Computed values

Task: estimate the r²SCAN result for a neutral tungsten-site vacancy (V<sub>W</sub>) in NbW<sub>2</sub>Mo<sub>8</sub> (space group C2/m) (supercell of 33 atoms).
Answer: DOS within ~0.4 eV of E<sub>F</sub> 0.574 states/eV per atom

Q: What does HSE06 give for Y2Ni8InSnAl4 (space group C2/m)?
A: The DOS within ~0.4 eV of E<sub>F</sub> is 0.473 states/eV per atom and the mixing enthalpy with respect to R-3m YNi<sub>4</sub>SnAl<sub>2</sub> and R-3m YNi<sub>4</sub>InAl<sub>2</sub> is 0.541 meV per atom.

Task: estimate the vdW-DF3-opt2 result for Sc4NiCu3 (space group P4/mmm).
Answer: DOS within ~0.4 eV of E<sub>F</sub> 0.801 states/eV per atom

Q: What does HSE06 give for a neutral O vacancy (next to 2 Cu and 1 Ru) in RuCuO4 (space group Pnc2) (24-atom cell)?
A: The DOS within ~0.4 eV of E<sub>F</sub> is 0.319 states/eV per atom.

Q: What does HSE06 give for neutral interstitial carbon (C<sub>i</sub>) in Ca<sub>2</sub>La<sub>2</sub>Ru (space group P4/mmm) (supercell of 30 atoms)?
A: The DOS within ~0.4 eV of E<sub>F</sub> is 0.688 states/eV per atom.

Task: estimate the r2SCAN+SOC result for Sr substituting for Ba (next to 3 O) in Ba6IrO2 (space group C2/m) (1 in 18).
Answer: DOS within ~0.4 eV of E<sub>F</sub> 0.654 states/eV per atom

Task: estimate the GGA-PBEsol result for Ca<sub>3</sub>Ir<sub>2</sub>Ga (space group R-3c).
Answer: DOS within ~0.4 eV of E<sub>F</sub> 0.493 states/eV per atom

Task: estimate the r²SCAN result for a neutral silver-site vacancy (V<sub>Ag</sub>) (site 4 of 7) in PtPdAg<sub>14</sub> (space group Amm2) (supercell of 32 atoms).
Answer: DOS within ~0.4 eV of E<sub>F</sub> 0.294 states/eV per atom

Q: What does vdW-DF-cx give for a neutral gold-on-nickel antisite (Au<sub>Ni</sub>) in NiAu<sub>4</sub>Cu<sub>2</sub> (space group I4/mmm) (supercell of 28 atoms)?
A: The DOS within ~0.4 eV of E<sub>F</sub> is 0.420 states/eV per atom.

Q: What does r2SCAN+SOC give for Ba<sub>2</sub>Cu<sub>4</sub>SnGe<sub>3</sub> (space group P-4m2)?
A: The DOS within ~0.4 eV of E<sub>F</sub> is 0.478 states/eV per atom.

Task: estimate the LDA result for PtCu<sub>5</sub> (space group C2/m).
Answer: DOS within ~0.4 eV of E<sub>F</sub> 0.346 states/eV per atom

Task: estimate the r2SCAN+SOC result for a strontium substitutional on calcium (Sr<sub>Ca</sub>) in CaYS<sub>2</sub> (space group P6<sub>3</sub>/mmc) (substituted fraction x = 1/8).
Answer: DOS within ~0.4 eV of E<sub>F</sub> 0.341 states/eV per atom

Task: estimate the r2SCAN+SOC result for La<sub>5</sub>InTe<sub>4</sub> (space group I4/m).
Answer: DOS within ~0.4 eV of E<sub>F</sub> 0.488 states/eV per atom

Q: What does LDA (VWN) give for L10 VIr (space group P4/mmm)?
A: The DOS within ~0.4 eV of E<sub>F</sub> is 1.090 states/eV per atom.

Q: What does MS-B86bl give for a tin substitutional on aluminum (Sn<sub>Al</sub>) in Fe<sub>4</sub>AlSi<sub>3</sub> (space group P4/mmm) (substituted fraction x = 1/4)?
A: The DOS within ~0.4 eV of E<sub>F</sub> is 0.216 states/eV per atom.

Q: What does HSE12s give for neutral interstitial platinum (Pt<sub>i</sub>) in Pt<sub>3</sub>In<sub>4</sub> (space group R-3m) (supercell of 28 atoms)?
A: The DOS within ~0.4 eV of E<sub>F</sub> is 0.357 states/eV per atom.